[PBEsol ΔSCF on HSE06 geometries] SiO2 on Si(001), O atom (bonded to 2 Si at 1.64 Å with an angle of 154°; 3.8 Å from the defect's centre; 0.3 Å into the Si from the interface) at a Si dangling bond (backed by three Si, a model of the Pb1 centre) with added S (charge -1; at the interface) in a stack (remark: atoms' shifts narrowly missed their lab check; one small model of the interface): core-level O 1s binding-energy shift (relative to the same atom without the defect) = -0.46 eV, initial-state part of the O 1s shift (relative to the same atom without the defect) = -0.46 eV, final-state (screening) part of the O 1s shift (relative to the same atom without the defect) = 0.00 eV
[HSE06] beta-Ga2O3 [C2/m, no. 12], complex of a calcium atom occupying a gallium lattice site and a nitrogen atom occupying an oxygen lattice site, global-minimum configuration found for each charge state (remark: the supercell may bias an open shell's anisotropy; not checked against measurements): lowest principal value of the elastic dipole (positive if it expands the crystal) (charge +3, Fermi level at the valence band top) = 16.5 eV, middle principal value of the elastic dipole (positive if it expands the crystal) (charge +3, Fermi level at the valence band top) = 23.8 eV, highest principal value of the elastic dipole (positive if it expands the crystal) (charge +3, Fermi level at the valence band top) = 32.3 eV
[harmonic transition-state theory on RPBE//rev-vdW-DF2] the reaction Ir(CH2CHCH2)3* → Ir(CH2CHCH2)2(CH2CCH2)* + H* on Ir(211) precovered with 5.5 H per nm², 1.82 nm² cell (remark: any barrier to entering the layer is left out; may be too fast, as any rise to the separated fragments isn't counted): log10 of the reaction probability per collision from the gas (300 °C, if the layer doesn't block it) = -7.6
[rev-vdW-DF2] Mo(C6H6)–MoSi2(110) adsorption system (tetragonal substrate, molybdenum/silicon surface termination): shortest bond from adsorbate Mo to surface Si = 2.37 Å, shortest bond from adsorbate Mo to surface Mo = 2.60 Å, longest Mo-C bond length within the adsorbate = 2.33 Å, longest C-C bond length within the adsorbate = 1.43 Å
[r2SCAN on HSE06 geometries] cubic Y2O3, complex of a nitrogen atom occupying an oxygen lattice site and a silicon atom occupying an yttrium lattice site, charge +3, spin 1/2, on the Y site with 6 O at a mean 2.28 Å, about C1 symmetry, nucleus: O with 3 Y at 2.17 to 2.19 Å, 2.99 Å from the atom with the most spin (remark: in a test radical the isotropic part was over 25% off the all-electron value): isotropic ¹⁷O hyperfine coupling a = -8.24 MHz, axial ¹⁷O hyperfine coupling b (A∥ = a + 2b) = -5.01 MHz
[r2SCAN+rVV10] a-LaAlO3, reaction La-O + H2 → La-H + H-O of one molecule with one La-O bond, lanthanum–oxygen bond of 2.5 Å taken as representative, attacked lanthanum with 8 O neighbours, leaving oxygen bonded to 1 Al and 3 La at 92°, 98° and 104° to the bond, in the product (remark: a learned potential made the glass; other bonds change too): distance from the attacked La to the leaving O = 3.60 Å, distance from the attacked La to the molecule's attacking H = 2.54 Å, distance from the molecule's attacking H to the transferred H = 3.56 Å, distance from the leaving O to the transferred H = 1.01 Å
[optB88-vdW//rev-vdW-DF2] NH3(ads) on Ru(10-15) at a preadsorbed DMBD coverage of 1.2 nm⁻², 1.69 nm² cell, dmbd: 2,3-dimethylbutadiene (remark: the same calculation in rev-vdW-DF2 missed its lab check on clean surfaces; the clean surface's cell may differ in width): change in adsorption energy from the clean surface (positive if weaker) = 0.13 eV
[PBEsol] Mo_Co substitution at the CSL Σ5 (310)[001] symmetric tilt boundary in CaF2-structured CoSi2, A = 0.89 nm² per solute (remark: not checked against measurements; a lower, rearranged form isn't counted; the fracture surfaces are metastable): Rice-Wang change in the work of separation per solute atom (negative if embrittling) (solute at its most stable site on either fracture surface) = -0.55 eV
[binary-encounter-Bethe (BEB) theory on G0W0 levels//ωB97X-D3(BJ)] gaseous BHBr, name: bromohydridoboron (remark: not checked against measurements): total electron-impact ionization cross section at 10 eV = 0.138 Å², total electron-impact ionization cross section at 12 eV = 0.378 Å², total electron-impact ionization cross section at 15 eV = 1.38 Å², total electron-impact ionization cross section at 20 eV = 3.08 Å², total electron-impact ionization cross section at 30 eV = 5.19 Å², total electron-impact ionization cross section at 50 eV = 6.58 Å²
[r2SCAN] In-Ga-Zn oxide (amorphous, 3:2:1 metal atomic ratio), O atom (bonded to 4 In; to 3 In without the defect; 3.97 Å from the defect) at interstitial H (charge -1; as H on metal; nearest metals Ga at 1.5 Å, In at 2.3 Å, Ga at 3.4 Å, Ga at 3.7 Å and Zn at 3.8 Å) (remark: such values missed their lab check; a learned potential made the glass; usually not the lowest form at this charge; includes a lasting rearrangement of the glass; the sign means little, as η is near 1): quadrupole coupling C_Q of ¹⁷O = -2.45 MHz, field-gradient asymmetry η = 0.98
[HSE06] hexagonal La2O3 [P-3m1], Cu on La's site, charge -1, spin 1/2, about Cs symmetry, nucleus: O with 1 Cu at 2.12 Å and 5 La at 2.63 to 2.94 Å, 2.12 Å from the atom with the most spin: net p spin on the atom (in its PAW sphere) = 0.087 electrons
[r2SCAN with HSE06 band edges] tetragonal InAlP2 [P-4m2, no. 115], antimony atom occupying an aluminum lattice site, atoms exchanged with reservoirs of the pure elements (remark: not checked against measurements): formation energy with Fermi level in mid gap = 3.14 eV, most stable charge with Fermi level in mid gap = 1 e
[transition-state theory on PBEsol] single Sn adatom at a square-microfacet (A-type) step on the Pt(111) surface (remark: the same calculation in r2SCAN+rVV10 missed its lab check on barriers): rate per path of hopping on the terrace (25 °C) = 1.4e+09 s⁻¹, rate per path of hopping on the terrace (100 °C) = 6e+09 s⁻¹, rate per path of hopping on the terrace (250 °C) = 3e+10 s⁻¹, rate per path of hopping on the terrace (400 °C) = 7.4e+10 s⁻¹
[r2SCAN] hexagonal Re [P63/mmc, no. 194], Sb in solid solution (remark: this method missed its lab check on differences between solutes): equilibrium activation energy of diffusion by vacancies, from its most stable site = 4.69 eV
[harmonic transition-state theory on RPBE//rev-vdW-DF2] dissociation of adsorbed CH3CH2OH into adsorbed CH3CHOH and H on PF3-precovered Rh(111) (3.0 PF3 per nm²), surface cell area 1.01 nm² (remark: the reactant is unbound in this method, so this means little): log10 of the forward rate constant in s⁻¹ (200 °C) = 6.3, log10 of the forward rate constant in s⁻¹ (300 °C) = 7.5, log10 of the forward rate constant in s⁻¹ (400 °C) = 8.3
[B2GP-PLYP-D3(BJ)//ωB97X-D3(BJ)] gas-phase dissociative ionization e⁻ + MnCp(CO)2(NH3) → Mn(CO)2(NH3) + Cp⁺ + 2 e⁻ (remark: not checked against measurements; the double hybrid and the other functionals disagree): thermochemical threshold energy at 0 K = 13.60 eV
[r2SCAN+rVV10] InF3(01-12), ligand transfer F* + SiCl2(CH3)2 → Cl* + SiFCl(CH3)2, which hands Cl to a top In atom (originally bonded to 6 F), 1.17 nm² cell (remark: this method missed its lab check on barriers; a more strongly bound state lies off this path): overall barrier (largest rise from any state to a later one, desorption included) = 0.44 eV
[r2SCAN on HSE06 geometries] sapphire (Al2O3), vanadium atom occupying an aluminum lattice site, 0 charge state, S = 1, near-C3 symmetry: net spin on all the Al atoms = 0.03 electrons, net spin on all the O atoms = 0.16 electrons, net spin on all the V atoms = 1.82 electrons
[optB86b-vdW on r2SCAN geometries] ZrC [Fm-3m], In migration by the vacancy mechanism, on Zr's site, paired with a vacancy of Zr (remark: not checked against measurements): solute-vacancy binding energy (positive if they attract) = 2.75 eV
[ωB97M-V//ωB97X-D3(BJ)] the reactant complex of the gas-phase ligand exchange TiCpCl3 + AlH3 → TiHCl3 + AlH2Cp, singlet (remark: not checked against measurements): enthalpy at 298 K relative to the separated reactants = -89.1 kJ/mol
[HSE06 on r2SCAN geometries] amorphous ternary oxide containing indium and zinc in a mole ratio of 1 to 2, Zn atom (bonded to 4 O at 1.97 to 2.00 Å), defect-free, melt-quenched sample 5 (remark: such values missed their lab check; a learned potential made the glass): quadrupole coupling C_Q of ⁶⁷Zn = 17.0 MHz
[HSE06 on r2SCAN geometries] amorphous ternary oxide containing gallium and zinc in a mole ratio of 5 to 1, O atom (bonded to 2 Ga and 2 Zn; 2.88 Å from the defect) at interstitial H (charge -1; as H on metal; nearest metals Ga at 1.6 Å, Ga at 2.6 Å, Ga at 2.7 Å, Ga at 2.8 Å and Zn at 2.9 Å) (remark: such values missed their lab check; a learned potential made the glass; usually not the lowest form at this charge): quadrupole coupling C_Q of ¹⁷O = -3.49 MHz
[RPBE//r2SCAN+rVV10] fivefold site of ScF3(100), ligand transfer F* + SiHCl(CH3)2 → Cl* + SiHF(CH3)2, which hands Cl to a top Sc atom (originally bonded to 5 F), 1.62 nm² surface cell (remark: not checked against measurements): energy of the most strongly bound state found (relative to the separated reactants) = -0.49 eV, reaction energy (from the most strongly bound state found to the separated products) = 0.48 eV
[ωB97M-V/SMD//B3LYP-D4] GeH(OH)2-SiH3 + NH4⁺/F⁻ (aqueous Ge–Si cleavage, SiGe cluster model), explicit solvation by 3 extra waters, 1 molar etchant in preassociated form, associative channel (remark: this method missed its lab check): Gibbs energy of the reactant complex relative to the separated reactants (25 °C) = 18.2 kJ/mol, Gibbs energy of the first transition state relative to the separated reactants (Ge-F forms, 25 °C) = 41.4 kJ/mol, Gibbs energy of the first intermediate relative to the separated reactants (adduct, 25 °C) = 27.9 kJ/mol, Gibbs energy of the second transition state relative to the separated reactants (Ge-Si breaks, 25 °C) = 137.4 kJ/mol, Gibbs energy of the second intermediate relative to the separated reactants (with the bond broken and a new group on the center, 25 °C) = 123.4 kJ/mol, Gibbs energy of the third transition state relative to the separated reactants (H transfer, 25 °C) = 129.4 kJ/mol
[transition-state theory on r2SCAN+rVV10] amorphous ZrSiO4, reaction Si-O + NH3 → Si-NH2 + H-O of one molecule with one Si-O bond, at one 1.64 Å bond picked as typical, with the attacked Si bonded to 4 O, and the leaving O to 2 Si at an angle of 120° to the bond (remark: not checked against measurements; a learned potential made the glass; other bonds change too; may be several orders of magnitude too high; the search is unsure in glasses with a metal; the highest of 2 saddles; no tunnelling or back reaction): log10 of the rate per bond in s⁻¹ (in equilibrium with the gas at 1 bar, 25 °C) = -29.6
[PBEsol] zinc-blende ZnS(110), with one H2S for each top Zn, a third of them split into SH and H, band of the scissor of SH2 bonded to Zn (3 modes per cell) at the reacting site after the step S-H* + MoO2Cl2 → S-MoO2Cl* + HCl, 1.2 nm² cell (remark: the product may have lower forms): harmonic wavenumber (intensity-weighted mean) = 1100 cm-1
[r2SCAN on HSE06 geometries] monoclinic ZrO2 [P21/c], Cd on Zr's site, charge -1, spin 1/2, about C1 symmetry, nucleus: Zr with 7 O at 2.06 to 2.29 Å, 2.15 Å from the atom with the most spin (remark: this charge is never the stable one): quadrupole coupling eQVzz/h of ⁹¹Zr = 25.4 MHz, net spin on the atom (in its Voronoi cell) = -0.009 electrons
[PBEsol] cubic W [Im-3m, no. 229], ledge along [01-1] characteristic of vicinal planes tilted towards (111) from the (211) face, vicinal model: unreconstructed (533), single-height steps, terrace width = 14.6 Å (remark: the same calculation in r2SCAN+rVV10 missed its lab check; not converged with the slab's thickness or the k-mesh; depends on the convention for the terraces' area, here their perpendicular projection): step formation energy per period = 405 meV, step formation energy per length = 90.6 meV/Å
[r2SCAN] amorphous ternary oxide containing gallium and zinc in a mole ratio of 1 to 5, O atom (bonded to 4 Zn at 1.96 to 2.00 Å) (the lower in coupling of 2 such), defect-free, melt-quenched sample 4 (remark: such values missed their lab check; a learned potential made the glass): quadrupole coupling C_Q of ¹⁷O = -1.71 MHz, field-gradient asymmetry η = 0.38
[ωB97M-V/SMD//B3LYP-D4] aqueous Y-O scission with HCl as the etching species (Y(OH)2(H2O)-OY(OH)2(H2O) cluster for Y2O3), with 3 extra waters treated explicitly, 1 mol L⁻¹ preassembled etchant, metal first coordinates the incoming group (remark: this method missed its lab check; includes the metal's uptake of water; the metal may hold too few waters; forms with a further bridge, which can be much lower, were left out): electronic energy of the second transition state relative to the separated reactants (Y-O breaks) = -179.7 kJ/mol
[r2SCAN ΔSCF] amorphous InGaZnO4 quenched at 3 K/ps, Zn atom (neighbours O at 1.91, 1.96 and 2.11 Å; H at 1.56 Å; nearest metal Ga at 2.88 Å; 1.56 Å from the defect) at an O vacancy holding one H (charge -1; as H on metal; the missing O was bonded to 1 In, 1 Ga and 1 Zn; nearest metals Ga at 1.6 Å, In at 1.9 Å, Zn at 1.9 Å, Ga at 3.2 Å and In at 3.5 Å) (remark: not checked against measurements; a learned potential made the glass; metals trap two of the electrons, and in HSE06 such forms are almost never as stable as charge +1; includes a lasting rearrangement of the glass; without the cell's charged background, about 0.2 eV higher per unit of positive charge): core-level Zn 2p binding-energy shift (relative to its element's mean in the defect-free film) = -0.05 eV
[HISS] regular Sn-Al bond with added F near the interface of amorphous Al2O3 on SnO(001), in the SnO, 0.7 Å away from interface 1 (remark: one site in one model; the passivant doesn't stay bonded at the defect; not checked against measurements): passivation reaction energy (negative if exothermic) exchanging atoms with F2 molecules (Fermi level at mid-gap of SnO) = -3.63 eV, passivation reaction energy (negative if exothermic) from HF, releasing 1/2 H2 (Fermi level at mid-gap of SnO) = -0.59 eV